Computed values

Crystal & Space group & Case & Theory & Remark & Result \\
\hline
zinc-blende SiGe & - & B on the Ge site next to a Ge vacancy defect (BGe–VGe), an ordered alloy, net spin 1 μB at charge 0 and 0 μB at charge -1 & hybrid DFT (HSE06) & the same atoms are lower as another defect; the spin is unsure; a lower electronic state was found; from an extrapolated curve; such barriers missed their lab check, and real ones can be far lower & E$_{b}$,p (classical, CC diagram, q = -1 before capture) 0.00 eV; Marcus barrier for hole capture in charge state -1 0.01 eV \\
bixbyite In$_{2}$O$_{3}$ & - & Ir on the In site (IrIn), on the In site with 6 O neighbours at a mean 2.18 Å, net spin 1 μB at charge +1 and 0 μB at charge 0 & hybrid DFT (HSE06) & the carrier changes its orbital on the way; the host also self-traps holes; from an extrapolated curve; such barriers missed their lab check, and real ones can be far lower & E$_{b}$,p (classical, CC diagram, q = 0 before capture) 0.69 eV \\
zinc-blende GaAs & F$\bar{4}$3m, #216 & Ga antisite on the As site next to an As vacancy defect (GaAs–VAs), net spin 1 μB at charge 0 and 0 μB at charge -1, in a metastable form at charge -1 & hybrid DFT (HSE06) & from an extrapolated curve; such barriers missed their lab check, and real ones can be far lower & E$_{b}$,p (classical, CC diagram, q = -1 before capture) 0.21 eV \\
wurtzite AlN & P6$_{3}$mc, #186 & P on the Al site (PAl), net spin 0 μB at charge 0 and 1 μB at charge -1 & hybrid DFT (HSE06) & one charge is never the lowest (negative U); such barriers missed their lab check, and real ones can be far lower & classical barrier to electron trapping by the defect in charge state 0, from configuration-coordinate curves 0.23 eV \\
rhombohedral LaAlO$_{3}$ & R$\bar{3}$c, #167 & N on the O site (NO), net spin 2 μB at charge +1 and 1 μB at charge 0 & hybrid DFT (HSE06) & one charge is never the lowest (negative U); the spin is unsure; the carrier changes its orbital on the way; from an extrapolated curve; such barriers missed their lab check, and real ones can be far lower & classical barrier to electron trapping by the defect in charge state +1, from configuration-coordinate curves 2.20 eV \\
β-Si$_{3}$N$_{4}$ & - & Al on the Si site next to a Si antisite on the N site (AlSi–SiN), on the N site with 3 Si neighbours at a mean 1.74 Å, net spin 0 μB at charge 0 and 1 μB at charge -1, in a metastable form at charge 0 & hybrid DFT (HSE06) & one charge is never the lowest (negative U); the pair isn't bound at some charges; such barriers missed their lab check, and real ones can be far lower & classical barrier to electron trapping by the defect in charge state 0, from configuration-coordinate curves 0.39 eV; non-radiative electron-capture barrier by Marcus theory, starting from charge state 0 0.35 eV; Marcus barrier for hole capture in charge state -1 0.58 eV \\
tetragonal SrTiO3 & I4/mcm & vanadium (V, which isn't a vacancy) on Ti's site, net spin 1 μB at charge 0 and 2 μB at charge -1 & DFT (r2SCAN) & depends on the cell's size; may include a distortion of the host itself; from an extrapolated curve; such barriers missed their lab check, and real ones can be far lower & E$_{b}$,p (classical, CC diagram, q = -1 before capture) 0.91 eV \\
HfZrO$_{4}$ & Pc, #7 & S on the O site (SO), on the O site with 2 Hf + 1 Zr neighbours at a mean 2.11 Å, net spin 0 μB at charge +4 and 1 μB at charge +3, in a metastable form at charge +4 & HISS & it has rearranged away from the named sites; one charge is never the lowest (negative U); such barriers missed their lab check, and real ones can be far lower & classical barrier to electron trapping by the defect in charge state +4, from configuration-coordinate curves 1.64 eV; non-radiative electron-capture barrier by Marcus theory, starting from charge state +4 0.37 eV \\
wurtzite GaN & P63mc & As on N's site next to B on Ga's site, net spin 1 μB at charge +1 and 0 μB at charge 0 & DD-r2SCAN & from an extrapolated curve; such barriers missed their lab check, and real ones can be far lower & E$_{b}$,p (classical, CC diagram, q = 0 before capture) 0.06 eV \\
rutile TiO$_{2}$ & P4$_{2}$/mnm, #136 & Al on the Ti site (AlTi), net spin 2 μB at charge +1 and 1 μB at charge 0 & HISS & depends on the cell's size; from an extrapolated curve; such barriers missed their lab check, and real ones can be far lower & classical barrier to electron trapping by the defect in charge state +1, from configuration-coordinate curves 0.56 eV; non-radiative electron-capture barrier by Marcus theory, starting from charge state +1 0.46 eV \\
beta-Ga$_{2}$O$_{3}$ & C2/m, #12 & Sr on the Ga site (SrGa), on the Ga site with 6 O neighbours at a mean 2.00 Å, net spin 1 μB at charge 0 and 0 μB at charge -1 & DD-r2SCAN & the same atoms are lower as another defect; the host also self-traps holes; from an extrapolated curve; such barriers missed their lab check, and real ones can be far lower & E$_{b}$,p (classical, CC diagram, q = -1 before capture) 0.06 eV \\
m-HfO$_{2}$ & - & N on the O site next to Ta on the Hf site (NO–TaHf), on the O site with 4 Hf neighbours at a mean 2.20 Å, net spin 1 μB at charge +1 and 0 μB at charge 0, in a metastable form at charge +1 & hybrid DFT (HSE06) & one charge is never the lowest (negative U); such barriers missed their lab check, and real ones can be far lower & classical barrier to electron trapping by the defect in charge state +1, from configuration-coordinate curves 2.02 eV; non-radiative electron-capture barrier by Marcus theory, starting from charge state +1 2.23 eV \\
cubic Y$_{2}$O$_{3}$ & - & Hf on the Y site (HfY), on the Y site with 6 O neighbours at a mean 2.28 Å, net spin 1 μB at charge 0 and 0 μB at charge -1, in a metastable form at charge 0 & HISS & a lower electronic state was found; such barriers missed their lab check, and real ones can be far lower & classical barrier to electron trapping by the defect in charge state 0, from configuration-coordinate curves 0.16 eV; non-radiative electron-capture barrier by Marcus theory, starting from charge state 0 0.14 eV \\
α-Al$_{2}$O$_{3}$ & R$\bar{3}$c, #167 & C on the O site (CO), net spin 1 μB at charge -1 and 0 μB at charge -2, in a metastable form at charge -2 & hybrid DFT (HSE06) & such barriers missed their lab check, and real ones can be far lower & classical barrier to electron trapping by the defect in charge state -1, from configuration-coordinate curves 0.31 eV; non-radiative electron-capture barrier by Marcus theory, starting from charge state -1 0.29 eV \\
monoclinic ZrO$_{2}$ & P2$_{1}$/c, #14 & Ga on the Zr site (GaZr), net spin 1 μB at charge 0 and 0 μB at charge -1 & DFT (r2SCAN) & the same atoms are lower as another defect; such barriers missed their lab check, and real ones can be far lower & classical barrier to electron trapping by the defect in charge state 0, from configuration-coordinate curves 1.96 eV \\
rutile SnO$_{2}$ & P4$_{2}$/mnm, #136 & Co on the Sn site (CoSn), net spin 1 μB at charge 0 and 2 μB at charge -1, in a metastable form at charge -1 & DFT (r2SCAN) & a lower electronic state was found; such barriers missed their lab check, and real ones can be far lower & classical barrier to electron trapping by the defect in charge state 0, from configuration-coordinate curves 0.07 eV; non-radiative electron-capture barrier by Marcus theory, starting from charge state 0 0.06 eV; E$_{b}$,p (classical, CC diagram, q = -1 before capture) 0.15 eV; Marcus barrier for hole capture in charge state -1 0.12 eV \\
diamond-cubic Ge & Fd$\bar{3}$m, #227 & substitutional W impurity (WGe), net spin 2 μB at charge 0 and 1 μB at charge -1 & DFT (r2SCAN) & the spin is unsure; one charge would lose its carrier to a band; such barriers missed their lab check, and real ones can be far lower & classical barrier to electron trapping by the defect in charge state 0, from configuration-coordinate curves 0.09 eV; non-radiative electron-capture barrier by Marcus theory, starting from charge state 0 0.09 eV; E$_{b}$,p (classical, CC diagram, q = -1 before capture) 1.26 eV; Marcus barrier for hole capture in charge state -1 1.06 eV \\
zinc-blende ZnS & F$\bar{4}$3m, #216 & S vacancy defect (VS), net spin 1 μB at charge -1 and 0 μB at charge -2 & DFT (r2SCAN) & such barriers missed their lab check, and real ones can be far lower & classical barrier to electron trapping by the defect in charge state -1, from configuration-coordinate curves 0.07 eV; non-radiative electron-capture barrier by Marcus theory, starting from charge state -1 0.06 eV; Marcus barrier for hole capture in charge state -2 1.95 eV \\
4H-SiC & - & Cl on the C site next to H in an interstitial position (Cl$_{C}$–H$_{i}$), on the quasi-cubic site of C, net spin 0 μB at charge +2 and 1 μB at charge +1 & hybrid DFT (HSE06) & from an extrapolated curve; such barriers missed their lab check, and real ones can be far lower & E$_{b}$,p (classical, CC diagram, q = +1 before capture) 1.29 eV \\
HfSiO$_{4}$ & I4$_{1}$/amd, #141 & Cu on the Hf site (CuHf), net spin 4 μB at charge +1 and 3 μB at charge 0 & DFT (r2SCAN) & the same atoms are lower as another defect; the spin is unsure; one charge would lose its carrier to a band; such barriers missed their lab check, and real ones can be far lower & E$_{b}$,p (classical, CC diagram, q = 0 before capture) 0.14 eV \\
α-quartz SiO$_{2}$ & P3$_{2}$21, #154 & N on the O site next to H in an interstitial position (N$_{O}$–H$_{i}$), net spin 1 μB at charge +1 and 0 μB at charge 0 & hybrid DFT (HSE06) & such barriers missed their lab check, and real ones can be far lower & E$_{b}$,p (classical, CC diagram, q = 0 before capture) 0.00 eV; Marcus barrier for hole capture in charge state 0 0.00 eV \\
InGaZnO4 & P2/m & Sn on In's site next to W on In's site, with its cations ordered, on the In site with 6 O neighbours at a mean 2.19 Å and the In site with 6 O neighbours at a mean 2.19 Å, net spin 1 μB at charge +3 and 2 μB at charge +2, in a metastable form at charge +2 & DFT (r2SCAN) & the pair isn't bound at some charges; such barriers missed their lab check, and real ones can be far lower & E$_{b}$,p (classical, CC diagram, q = +2 before capture) 0.13 eV \\
cubic CdTe & - & F on the Te site (FTe), net spin 1 μB at charge 0 and 0 μB at charge -1 & DFT (r2SCAN) & one charge is never the lowest (negative U); it has rearranged away from the named sites; one vibration describes it poorly; from an extrapolated curve; such barriers missed their lab check, and real ones can be far lower & E$_{b}$,p (classical, CC diagram, q = -1 before capture) 0.08 eV \\
sinoite (Si$_{2}$N$_{2}$O) & - & Cu on the Si site (CuSi), net spin 1 μB at charge -2 and 0 μB at charge -3 & DFT (r2SCAN) & such barriers missed their lab check, and real ones can be far lower & classical barrier to electron trapping by the defect in charge state -2, from configuration-coordinate curves 0.01 eV; non-radiative electron-capture barrier by Marcus theory, starting from charge state -2 0.00 eV \\